TiAs (titanium arsenide) [Fm3̄m, No. 225], -3% biaxial strain in the (001) plane by DFT (PBE) -> cell volume per atom 16.6 Å^3/atom
zinc-blende GaP [F-43m] by PET-OMAD-S (machine-learned potential) -> Hill-averaged shear modulus G_H 45.00 GPa, modulus of elasticity (Hill average) 113.3 GPa, elastic tensor component C11 118.9 GPa, elastic tensor component C12 58.17 GPa, elastic tensor component C44 58.56 GPa, Poisson's ratio (Voigt–Reuss–Hill average) 0.259 [experimental value: shear modulus = 56.5 GPa, Young's modulus = 140 GPa, C11 = 138.2 GPa (single crystal, 300 K), C12 = 62 GPa (zincblende, 300 K), C44 = 70 GPa, Poisson's ratio = 0.31 (single crystal)]
AlRu₂Nb [P4/mmm, No. 123], +2.4% uniaxial strain along [100] by DFT (PBE) -> lattice parameter c 6.065 Å, crystallographic density D_x 8.944 g/cm3, mean nearest-neighbor separation 2.680 Å, d_min(Nb–first shell) 2.708 Å, longest Nb–neighbour distance in the first coordination sphere 2.708 Å, average lateral strain -0.650 %
TiSiS₄ [P2, No. 3] by DFT (r2SCAN) -> calculated band gap 1.27 eV
Pb₂SeTe [P4̄m2, No. 115] by DFT (PBE) -> cell volume per atom 44.9 Å^3/atom
Cd₂Pt [Fm3̄m, No. 225] by PET-OMat-S (machine-learned potential) -> longitudinal sound speed in the polycrystalline material 3.067 km s⁻¹, aggregate shear-wave velocity V_S 1.048 km s⁻¹, Debye temperature from elastic constants 125.6 K
Ge3Si3N8 [R3] by PBE+D3(BJ) (remark: doubtful) -> harmonic mean of the directional hole effective masses 1.488 m₀
Cu₇InO₄ [C2/m, No. 12], +1.2% biaxial strain in the (001) plane by optB88-vdW (remark: doubtful) -> average electron effective mass 0.32 m₀
SnBaS₃ [P6₃/mmc, No. 194] by PET-OMAD-S (machine-learned potential) -> cell volume per atom 25.2 Å^3/atom
ZnCdSe₂ [P3m1, No. 156] by DFT (PBEsol) (remark: without LO-TO splitting) -> maximum zone-center phonon frequency (no LO-TO splitting) 210 cm⁻¹
GeSe (germanium selenide), ultrathin sheet, -0.8% biaxial strain in its plane by DFT (PBEsol) -> electron affinity (EA) 3.40 eV
NbTa₂N₃ [Cm, No. 8], +2% biaxial strain in the (001) plane by SevenNet-0 (machine-learned potential) -> strain energy 13.73 meV per atom, mean biaxial stress (tension positive) 9.659 GPa
Ir₆ZrHfB [P4mm, No. 99] by SevenNet-0 (machine-learned potential) -> cell volume per atom 15.0 Å^3/atom
Sr2AlTaO6 [P4/mmm], -1% biaxial strain in the (001) plane by DFT (PBEsol) -> strain energy 3.367 meV per atom, mean biaxial stress (tension positive) -4.302 GPa
BiGaPt₂Mn₂ [R3m, No. 160], spins alternating (0001) planes by DFT (PBEsol) -> net magnetic moment μ 0.04 μB/atom
spinel cobalt ferrite by DFT (r2SCAN) -> cell volume per atom 10.5 Å^3/atom